Simulation summary

Compound & Space group & Case & Theory & Remark & Result \\
\hline
rhombohedral Ni$_3$Mn$_3$Fe & R3m & +1.6% [0001] uniaxial strain & PBEsol & - & calculated band gap 0.00 eV \\
TaAg3Al2 & P63/mmc & - & PET-OMAD-S (machine-learned potential) & - & single-crystal elastic constant C44 27.52 GPa; ν$_H$ 0.359; v$_L$ (polycrystal) 4.329 km s⁻¹; transverse sound velocity v$_t$ of the polycrystalline aggregate 2.027 km s⁻¹; elastic Debye temperature θ$_D$ 267.5 K \\
monoclinic In$_4$Se$_3$S$_2$ & C2/m & - & HSE06 & doubtful: it includes the strain energy of another functional's geometry & formation energy -0.54 eV per atom \\
hexagonal CsBrCl$_2$ (caesium dichlorobromide) & P6$_3$/mmc & (0001) in-plane biaxial strain of +1% & TASK & - & electron effective mass m* 2.99 m₀ \\
tetragonal CuIr$_3$Ti$_2$Si$_4$ & P-4m2 & - & PET-OMat-S (machine-learned potential) & without LO-TO splitting & top zone-centre optical mode 444 cm⁻¹ \\
cubic SnNiCr & F-43m & - & PET-OMat-S (machine-learned potential) & not the ground state & softest optical mode frequency at q = 0 (negative if unstable) 180.1 cm⁻¹ \\
trirutile-type magnesium tantalate & - & -3% [110] uniaxial strain & r2SCAN & - & electron effective mass m* 1.42 m₀ \\
tetragonal InRu$_4$Zr$_5$ & P4/mmm & - & r2SCAN & - & formation energy -0.64 eV per atom \\